Simulation summary

PBEsol predicts that orthorhombic MoNbO8VW [Pmmm, no. 47] (remark: doubtful) has a formation energy of -2.24 eV per atom. PW91 gives a substitutional molybdenum impurity at the tantalum site (site 3 of 3) in orthorhombic C6NbTa5 [Pmmm, no. 47] (x_Mo = 10%) a density of states within about 0.4 eV of the Fermi level of 0.339 states/eV per atom.